Zn substituting for Al at the Σ5 (310)[001] symmetric tilt grain boundary in CsCl-type RuAl, substituting for Al 0.9 Å from the boundary plane, one solute atom per 0.84 nm²; DFT-r2SCAN (remark: not checked against measurements); bulk-to-segregation-site energy difference for the solute, substitutional in bulk RuAl as reference (negative = exothermic segregation): -0.46 eV